Computed values

We ran LAK on r2SCAN geometries on an O atom (bonded to 1 In and 2 Ga; 3.56 Å from the defect) (the lower in coupling of 2 such) at an O vacancy holding one H (charge +1; as H on metal; the missing O was bonded to 3 Ga; nearest metals Ga at 1.8 Å, Ga at 1.9 Å, Ga at 2.2 Å, Ga at 3.6 Å and Ga at 3.8 Å) in amorphous In-Ga oxide (In:Ga = 1:5) (remark: such values missed their lab check; a learned potential made the glass) and found that its oxygen-17 quadrupolar coupling C_Q is 5.02 MHz. When an O atom (bonded to 3 Ga; 3.16 Å from the defect) at an O vacancy holding two H (charge 0; as two H on metals; the missing O was bonded to 3 Ga; nearest metals Ga at 1.6 Å, Ga at 2.0 Å, Ga at 2.1 Å, Ga at 3.0 Å and Ga at 3.6 Å) in amorphous Ga2O3 is calculated with r2SCAN (remark: such values missed their lab check; a learned potential made the glass), the oxygen-17 quadrupolar coupling C_Q is 5.53 MHz and the asymmetry parameter of the nuclear quadrupole interaction is 0.29. We ran r2SCAN on an O atom (bonded to 1 In and 2 Ga at 1.79 to 2.12 Å) (the higher in coupling of 2 such) in amorphous In-Ga-Zn-O (In:Ga:Zn = 3:2:1) (melt-quench model no. 4, without defects) (remark: such values missed their lab check; a learned potential made the glass) and found that its oxygen-17 quadrupolar coupling C_Q is 6.46 MHz and its asymmetry parameter of the nuclear quadrupole interaction is 0.21. We ran r2SCAN on an O atom (bonded to 1 In and 2 Ga; 2.59 Å from the defect) at an O vacancy with one H 3.6 Å away (charge -1; as H on metal; the missing O was bonded to 1 In and 2 Ga; the metals nearest to the vacant site are In at 1.5 Å, Ga at 1.7 Å, In at 2.5 Å, Ga at 3.0 Å and Ga at 3.3 Å) in amorphous indium-gallium oxide (1:2 In:Ga) (remark: such values missed their lab check; a learned potential made the glass; metals trap two of the electrons, and in HSE06 such forms are almost never as stable as charge +1; the sign means little, as η is near 1) and found that its oxygen-17 quadrupolar coupling C_Q is 3.92 MHz and its asymmetry parameter of the nuclear quadrupole interaction is 0.90. When an O atom (bonded to 1 In and 2 Zn; 3.14 Å from the defect) at an O vacancy (charge 0; the missing O was bonded to 1 In and 2 Zn; nearest metals Zn at 1.6 Å, Zn at 1.6 Å, In at 1.9 Å, Zn at 3.3 Å and Zn at 3.4 Å) in amorphous In-Zn oxide (In:Zn = 1:2) is calculated with r2SCAN (remark: such values missed their lab check; a learned potential made the glass), the oxygen-17 quadrupolar coupling C_Q is 5.47 MHz and the asymmetry parameter of the nuclear quadrupole interaction is 0.28. We ran HSE06 on r2SCAN geometries on an O atom (bonded to 4 In at 2.08 to 2.32 Å) in amorphous indium-zinc oxide (5:1 In:Zn) (melt-quench model no. 5, without defects) (remark: such values missed their lab check; a learned potential made the glass) and found that its oxygen-17 quadrupolar coupling C_Q is 2.73 MHz. When an O atom (bonded to 3 Ga; 3.29 Å from the defect) at an O vacancy with one H 3.9 Å away (charge -1; as H on metal; the missing O was bonded to 2 Ga and 2 Zn; the metals nearest to the vacant site are Ga at 1.4 Å, Ga at 1.7 Å, Ga at 2.1 Å, Ga at 3.0 Å and Ga at 3.6 Å) in amorphous gallium-zinc oxide (5:1 Ga:Zn) is calculated with LAK on r2SCAN geometries (remark: such values missed their lab check; a learned potential made the glass; metals trap two of the electrons), the oxygen-17 quadrupolar coupling C_Q is 5.03 MHz. We ran HSE06 on r2SCAN geometries on an O atom (bonded to 1 Ga and 3 Zn; 3.41 Å from the defect) at an O vacancy (charge 0; the missing O was bonded to 1 Ga and 3 Zn; nearest metals Ga at 1.5 Å, Zn at 1.6 Å, Zn at 2.7 Å, Zn at 2.8 Å and Zn at 3.1 Å) in amorphous gallium-zinc oxide (1:5 Ga:Zn) (remark: such values missed their lab check; a learned potential made the glass) and found that its oxygen-17 quadrupolar coupling C_Q is 1.72 MHz. We ran r2SCAN on an O atom (bonded to 1 Ga and 2 Zn; 2.86 Å from the defect) at an O vacancy holding one H (charge +1; as H on metal; the missing O was bonded to 3 Ga; nearest metals Ga at 1.6 Å, Ga at 2.7 Å, Ga at 3.2 Å, Ga at 3.4 Å and Zn at 3.4 Å) in amorphous gallium-zinc oxide (2:1 Ga:Zn) (remark: such values missed their lab check; a learned potential made the glass; the sign means little, as η is near 1) and found that its oxygen-17 quadrupolar coupling C_Q is 4.85 MHz and its asymmetry parameter of the nuclear quadrupole interaction is 0.96. When an O atom (bonded to 1 In, 1 Ga and 1 Zn; 3.58 Å from the defect) (the lower in coupling of 2 such) at an O vacancy (charge +2; the missing O was bonded to 2 Ga and 1 Zn; nearest metals Zn at 2.0 Å, Ga at 2.3 Å, Ga at 2.6 Å, In at 3.0 Å and Ga at 3.7 Å) in amorphous In-Ga-Zn-O (In:Ga:Zn = 1:4:1) is calculated with LAK on r2SCAN geometries (remark: such values missed their lab check; a learned potential made the glass; includes a lasting rearrangement of the glass), the oxygen-17 quadrupolar coupling C_Q is 4.36 MHz. We ran HSE06 on r2SCAN geometries on an O atom (bonded to 2 In and 2 Ga at 1.84 to 2.52 Å) in amorphous In-Ga oxide (In:Ga = 2:1) (defect-free, quenched sample 8) (remark: such values missed their lab check; a learned potential made the glass) and found that its oxygen-17 quadrupolar coupling C_Q is -4.02 MHz. When an O atom (bonded to 4 Zn; 3.89 Å from the defect) at an O vacancy holding one H (charge -1; as H on metal; the missing O was bonded to 1 Ga and 3 Zn; nearest metals Zn at 1.8 Å, Zn at 1.9 Å, Zn at 1.9 Å, Ga at 2.3 Å and Zn at 3.2 Å) in amorphous gallium-zinc oxide (1:2 Ga:Zn) is calculated with HSE06 on r2SCAN geometries (remark: such values missed their lab check; a learned potential made the glass; metals trap two of the electrons, and in HSE06 such forms are almost never as stable as charge +1), the oxygen-17 quadrupolar coupling C_Q is 2.45 MHz.